Computed values

compound	case	theory	length of the shortest Ni–F bond [Å]	longest Ni–F bond length [Å]	shortest nickel–water bond length [Å]	max. nickel–water bond length r(Ni–Ow) [Å]
aqueous [NiF3(H2O)3]	octahedral, doublet	B3LYP-D4/C-PCM with no outer waters	1.807	1.819	1.959	2.127
aqueous [NiF3(H2O)3]⁻	octahedral, triplet	B3LYP-D4/C-PCM with no outer waters	1.985	2.005	2.155	2.183